Simulation summary

Formula; Space group; Theory; Hole eff. mass (directional harmonic avg.) [m_0]
BaSrSTe; R3m; WC; 0.431